1. HF on the Si(100)-(2×1):Br surface, one Br on every dimer atom, adsorbed without dissociation, 0.85/nm²: r2SCAN+rVV10 deformation energy of the surface 0.06 eV, E$_{def}$(adsorbate) 0.02 eV, interaction term of the adsorption energy, with adsorbate and surface in their deformed geometries -0.33 eV, nonlocal dispersion component of E$_{ads}$ -0.13 eV, ΔE$_{ZPE}$ on adsorption 0.05 eV, largest harmonic wavenumber of the adsorbed species 3571 cm^-1
2. N$_{2}$ adsorbate on the clean (110) surface of molybdenum, adsorbed without dissociation, 0.89/nm²: r2SCAN+rVV10 deformation energy of the surface 0.20 eV, E$_{def}$(adsorbate) 2.24 eV, interaction term of the adsorption energy, with adsorbate and surface in their deformed geometries -4.24 eV, nonlocal dispersion component of E$_{ads}$ -0.22 eV, ΔE$_{ZPE}$ on adsorption 0.02 eV, largest harmonic wavenumber of the adsorbed species 1125 cm^-1
3. GeCl$_{4}$ on bare alpha-Al$_{2}$O$_{3}$(0001), adsorbed without dissociation, 0.73/nm²: r2SCAN+rVV10 (remark: at best metastable, as a reacted form is lower in r2SCAN+rVV10) deformation energy of the surface 0.08 eV, E$_{def}$(adsorbate) 0.09 eV, interaction term of the adsorption energy, with adsorbate and surface in their deformed geometries -0.95 eV, nonlocal dispersion component of E$_{ads}$ -0.39 eV, ΔE$_{ZPE}$ on adsorption 0.02 eV, largest harmonic wavenumber of the adsorbed species 439 cm^-1
4. atomic Cl adsorbed on a free monolayer of h-BN, adsorbate density 0.74 nm^-2: r2SCAN+rVV10 deformation energy of the surface 0.05 eV, interaction term of the adsorption energy, with adsorbate and surface in their deformed geometries -0.70 eV, nonlocal dispersion component of E$_{ads}$ -0.10 eV, ΔE$_{ZPE}$ on adsorption 0.02 eV, largest harmonic wavenumber of the adsorbed species 153 cm^-1
5. CO$_{2}$ on H-terminated Si$_{0.5}$Ge$_{0.5}$(100)-(2×1), with one H per dimer atom, adsorbed without dissociation, 0.82/nm²: r2SCAN+rVV10 (remark: one random arrangement of the alloy) deformation energy of the surface 0.00 eV, E$_{def}$(adsorbate) 0.00 eV, interaction term of the adsorption energy, with adsorbate and surface in their deformed geometries -0.19 eV, nonlocal dispersion component of E$_{ads}$ -0.12 eV, ΔE$_{ZPE}$ on adsorption 0.01 eV, largest harmonic wavenumber of the adsorbed species 2404 cm^-1
6. adsorbed RuO$_{4}$ on a bare β-Mo$_{2}$N (001) surface, adsorbed without dissociation, 0.69/nm²: r2SCAN+rVV10 (remark: partly dissociated, with a bond stretched by over 18%; the surface is metastable, as it has a lower form) deformation energy of the surface 2.25 eV, E$_{def}$(adsorbate) 9.24 eV, interaction term of the adsorption energy, with adsorbate and surface in their deformed geometries -20.92 eV, nonlocal dispersion component of E$_{ads}$ -0.54 eV, ΔE$_{ZPE}$ on adsorption 0.02 eV, largest harmonic wavenumber of the adsorbed species 737 cm^-1
7. Mo(C$_{6}$H$_{6}$)$_{2}$ adsorbed on the α-cristobalite SiO$_{2}$ (101) surface (4.9 single silanols nm⁻²), adsorbed without dissociation, 0.61/nm²: r2SCAN+rVV10 deformation energy of the surface 0.16 eV, E$_{def}$(adsorbate) 0.06 eV, interaction term of the adsorption energy, with adsorbate and surface in their deformed geometries -1.06 eV, nonlocal dispersion component of E$_{ads}$ -0.46 eV
8. CH$_{2}$ on O-precovered Ir(111) (quarter monolayer, fcc hollows, 2×2 periodicity), adsorbed without dissociation, 0.98/nm²: r2SCAN+rVV10 (remark: partly dissociated, with a bond stretched by over 18%; at best metastable, as a reacted form is lower in r2SCAN+rVV10) deformation energy of the surface 0.23 eV, E$_{def}$(adsorbate) 0.94 eV, interaction term of the adsorption energy, with adsorbate and surface in their deformed geometries -5.29 eV, nonlocal dispersion component of E$_{ads}$ -0.21 eV, ΔE$_{ZPE}$ on adsorption 0.13 eV, largest harmonic wavenumber of the adsorbed species 3082 cm^-1
9. AlEt3 adsorbed on bare anatase TiO2(101), coverage 0.86 per nm², intact: r2SCAN+rVV10 (remark: at best metastable, as a reacted form is lower in r2SCAN+rVV10) deformation energy of the surface 0.50 eV, E$_{def}$(adsorbate) 0.82 eV, interaction term of the adsorption energy, with adsorbate and surface in their deformed geometries -3.33 eV, nonlocal dispersion component of E$_{ads}$ -0.62 eV
10. thiophene adsorbed on amorphous Si2N2O with 1.7 NH2, 3.4 OH and 3.4 NH per nm², coverage 0.85 per nm², intact: r2SCAN+rVV10 (remark: one small patch, and a learned potential made the glass; the surface is metastable, as it has a lower form) deformation energy of the surface 0.01 eV, E$_{def}$(adsorbate) 0.00 eV, interaction term of the adsorption energy, with adsorbate and surface in their deformed geometries -0.53 eV, nonlocal dispersion component of E$_{ads}$ -0.28 eV
11. BuSH adsorbed on diamond(100)-(2×1), with one H on each dimer atom, adsorbed without dissociation, 0.99/nm²: r2SCAN+rVV10 deformation energy of the surface 0.00 eV, E$_{def}$(adsorbate) 0.00 eV, interaction term of the adsorption energy, with adsorbate and surface in their deformed geometries -0.45 eV, nonlocal dispersion component of E$_{ads}$ -0.35 eV
12. SiMe4 adsorbed on Ru(0001), with a full layer of H in fcc hollows, adsorbed without dissociation, 0.99/nm²: r2SCAN+rVV10 deformation energy of the surface 0.00 eV, E$_{def}$(adsorbate) 0.00 eV, interaction term of the adsorption energy, with adsorbate and surface in their deformed geometries -0.40 eV, nonlocal dispersion component of E$_{ads}$ -0.33 eV
13. ZrCp(NMe2)3 adsorbed on bare Ti(0001), adsorbed without dissociation, 0.84/nm²: r2SCAN+rVV10 (remark: the slab's magnetism is unchecked; the slab's magnetism is probably much exaggerated; at best metastable, as a reacted form is lower in r2SCAN+rVV10) deformation energy of the surface 0.56 eV, E$_{def}$(adsorbate) 4.25 eV, interaction term of the adsorption energy, with adsorbate and surface in their deformed geometries -7.99 eV, nonlocal dispersion component of E$_{ads}$ -0.92 eV
14. InCl3 adsorbed on amorphous HfO2 with 6.7 OH per nm², coverage 0.84 per nm², intact: r2SCAN+rVV10 (remark: one small patch, and a learned potential made the glass) deformation energy of the surface 1.87 eV, E$_{def}$(adsorbate) 1.50 eV, interaction term of the adsorption energy, with adsorbate and surface in their deformed geometries -5.81 eV, nonlocal dispersion component of E$_{ads}$ -0.50 eV, ΔE$_{ZPE}$ on adsorption 0.04 eV, largest harmonic wavenumber of the adsorbed species 316 cm^-1
15. Ta(NMe2)5 adsorbed on bare Rh(111), adsorbed without dissociation, 1.01/nm²: r2SCAN+rVV10 (remark: at best metastable, as a reacted form is lower in r2SCAN+rVV10) deformation energy of the surface 0.72 eV, E$_{def}$(adsorbate) 4.31 eV, interaction term of the adsorption energy, with adsorbate and surface in their deformed geometries -7.40 eV, nonlocal dispersion component of E$_{ads}$ -1.77 eV
16. ClF$_{3}$ on the clean rutile SnO$_{2}$(110) surface, adsorbed without dissociation, 0.78/nm²: r2SCAN+rVV10 (remark: at best metastable, as a reacted form is lower in r2SCAN+rVV10) deformation energy of the surface 0.15 eV, E$_{def}$(adsorbate) 0.38 eV, interaction term of the adsorption energy, with adsorbate and surface in their deformed geometries -1.66 eV, nonlocal dispersion component of E$_{ads}$ -0.26 eV, ΔE$_{ZPE}$ on adsorption 0.03 eV, largest harmonic wavenumber of the adsorbed species 740 cm^-1
17. trimethyl(pyrrolidino)silane adsorbed on 4H-SiC(0001), with one OH on each top Si atom, adsorbed without dissociation, 1.02/nm²: r2SCAN+rVV10 (remark: an idealized termination) deformation energy of the surface 0.21 eV, E$_{def}$(adsorbate) 0.10 eV, interaction term of the adsorption energy, with adsorbate and surface in their deformed geometries -0.98 eV, nonlocal dispersion component of E$_{ads}$ -0.53 eV
18. N$_{2}$O on clean monoclinic ZrO$_{2}$($\bar{1}$11), adsorbed without dissociation, 0.75/nm²: r2SCAN+rVV10 deformation energy of the surface 0.03 eV, E$_{def}$(adsorbate) 0.01 eV, interaction term of the adsorption energy, with adsorbate and surface in their deformed geometries -0.58 eV, nonlocal dispersion component of E$_{ads}$ -0.17 eV, ΔE$_{ZPE}$ on adsorption 0.03 eV, largest harmonic wavenumber of the adsorbed species 2366 cm^-1
19. Ru(EtCp)2 adsorbed on a free monolayer of MoS2, adsorbed without dissociation, 0.72/nm²: r2SCAN+rVV10 deformation energy of the surface 0.00 eV, E$_{def}$(adsorbate) 0.00 eV, interaction term of the adsorption energy, with adsorbate and surface in their deformed geometries -0.70 eV, nonlocal dispersion component of E$_{ads}$ -0.58 eV
20. HCl adsorbed on TiN(111), with a full layer of O in the places of the next N, and H on one O in three, coverage 1.08 per nm², intact: r2SCAN+rVV10 (remark: an idealized termination) deformation energy of the surface 0.08 eV, E$_{def}$(adsorbate) 0.19 eV, interaction term of the adsorption energy, with adsorbate and surface in their deformed geometries -0.85 eV, nonlocal dispersion component of E$_{ads}$ -0.13 eV, ΔE$_{ZPE}$ on adsorption 0.03 eV, largest harmonic wavenumber of the adsorbed species 1472 cm^-1
21. atomic F adsorbed on bare tetragonal W2N(001), of the β-Mo2N type, adsorbate density 0.68 nm^-2: r2SCAN+rVV10 (remark: the clean slab may have lower forms; the surface is metastable, as it has a lower form; a bond of the surface opens) deformation energy of the surface 0.15 eV, interaction term of the adsorption energy, with adsorbate and surface in their deformed geometries -5.64 eV, nonlocal dispersion component of E$_{ads}$ -0.08 eV, ΔE$_{ZPE}$ on adsorption 0.05 eV, largest harmonic wavenumber of the adsorbed species 532 cm^-1
22. N2O adsorbed on bare Cu2O(111), coverage 0.81 per nm², intact: r2SCAN+rVV10 (remark: distant slab atoms move, so it may depend on the cell's size; the surface is metastable, as it has a lower form) deformation energy of the surface 0.30 eV, E$_{def}$(adsorbate) 0.00 eV, interaction term of the adsorption energy, with adsorbate and surface in their deformed geometries -1.07 eV, nonlocal dispersion component of E$_{ads}$ -0.12 eV, ΔE$_{ZPE}$ on adsorption 0.03 eV, largest harmonic wavenumber of the adsorbed species 2389 cm^-1
23. Ga(NMe2)3 adsorbed on bare wurtzite ZnO(10-10), adsorbed without dissociation, 0.75/nm²: r2SCAN+rVV10 deformation energy of the surface 1.06 eV, E$_{def}$(adsorbate) 1.38 eV, interaction term of the adsorption energy, with adsorbate and surface in their deformed geometries -5.90 eV, nonlocal dispersion component of E$_{ads}$ -0.83 eV
24. HNMe2 adsorbed on bare GaAs(110), coverage 0.74 per nm², intact: r2SCAN+rVV10 deformation energy of the surface 0.24 eV, E$_{def}$(adsorbate) 0.04 eV, interaction term of the adsorption energy, with adsorbate and surface in their deformed geometries -1.80 eV, nonlocal dispersion component of E$_{ads}$ -0.28 eV